Simulation summary

ωB97M-V//r²SCAN+rVV10 run on YF3(010) slab, ligand transfer F* + Hacac → acac* + HF, which hands acac to a top Y atom (originally bonded to 8 F), 1.66 nm² cell (remark: r2SCAN+rVV10 missed its lab check on barriers) finished: reaction barrier with respect to the adsorbed reactant = 0.63 eV, transition-state energy vs. reactants at infinite separation = -0.80 eV, reverse barrier height referenced to the adsorbed products = 0.13 eV, overall activation barrier including product desorption (maximum energy increase from any state to a subsequent one) = 1.30 eV
rev-vdW-DF2//r²SCAN+rVV10 run on Si(110) at 1 ML H coverage (one H on every top-layer Si), reaction SnCl4 → SnCl3* + Cl* (opening one of the surface's Si-Si bonds), 1.25 nm² cell (remark: r2SCAN+rVV10 missed its lab check on barriers; a lower path may exist) finished: energy barrier with respect to the adsorbed state = 2.00 eV, ETS − E(separated reactants) = 1.66 eV
RPBE//r²SCAN+rVV10 run on otherwise hydrogen-covered silicon (001)-(2×1) surface, reaction Si3H8(g) → Si2H5* + SiH3* (dissociative adsorption; Si2H5 goes to the Ge atom and SiH3 to the Si atom) at the two atoms of one dimer (bare Si and bare Ge), 2.36 nm² cell (remark: r2SCAN+rVV10 missed its lab check on barriers) finished: activation energy with respect to the adsorbed reactant = 0.67 eV, saddle-point energy relative to the separated reactants = 0.87 eV, activation energy of the reverse reaction = 2.30 eV, effective energy barrier (largest climb from any state to any later state on the path) = 0.87 eV
rev-vdW-DF2//r²SCAN+rVV10 run on α-cristobalite SiO2(101) with 4.9 single silanols per nm², reaction O-WCl4* + H2O → O-WCl3(OH)* + HCl (co-reactant's ligand exchange; following O-H* + WCl5 → O-WCl4* + HCl; the grafted W is bonded to one O and one OH of the surface), 1.63 nm² cell (remark: r2SCAN+rVV10 missed its lab check on barriers; the saddle may be that of another motion) finished: activation energy with respect to the adsorbed reactant = 1.04 eV, saddle-point energy relative to the separated reactants = -0.19 eV, Eb,rev referenced to the adsorbed products = 0.01 eV, effective energy barrier including the desorption step (largest climb from any state to any later state) = 1.41 eV